{"compound": "PH3 adsorbed on bare β-Si3N4(0001)", "system": "coverage 0.67 per nm², intact", "method": "r2SCAN+rVV10", "remark": "not checked against measurements; the surface is metastable, as it has a lower form; at best metastable, as a reacted form is lower in r2SCAN+rVV10", "adsorption energy E_ads (negative = exothermic) [eV]": -1.86}
{"compound": "Ta(NMe2)5 adsorbed on TiN(111), with a full layer of NH in the places of the next N", "system": "coverage 0.68 per nm², intact", "method": "r2SCAN+rVV10", "remark": "not checked against measurements; an idealized termination", "adsorption energy E_ads (negative = exothermic) [eV]": -0.85}
{"compound": "tBuCOOH adsorbed on α-cristobalite SiO2(101) with 4.9 single silanols per nm²", "system": "coverage 0.61 per nm², intact", "method": "RPBE-D3//r2SCAN+rVV10", "remark": "the same calculation in r2SCAN+rVV10 missed its lab check", "adsorption energy E_ads (negative = exothermic) [eV]": -0.88}
{"compound": "Pt(MeCp)Me3 adsorbed on hydroxylated monoclinic HfO2(-111), with 2.3 terminal OH and 2.3 bridging OH per nm²", "system": "coverage 0.76 per nm², intact", "method": "RPBE-D3//r2SCAN+rVV10", "remark": "not checked against measurements", "adsorption energy E_ads (negative = exothermic) [eV]": -0.90}